{"formula": "non-crystalline InGaZnO₄", "case": "O atom (bonded to 2 In and 2 Zn; 2.61 Å from the defect) at an O vacancy holding two H (charge +2; as one H on metal and a hydroxyl; the missing O was bonded to 1 In and 2 Ga; nearest metals Ga at 1.9 Å, Ga at 2.1 Å, In at 2.3 Å, Zn at 2.9 Å and Zn at 3.1 Å)", "xc": "r²SCAN", "remark": "such values missed their lab check; a learned potential made the glass; includes a lasting rearrangement of the glass", "quadrupole coupling C_Q of ¹⁷O [MHz]": -2.78, "field-gradient asymmetry η": 0.38}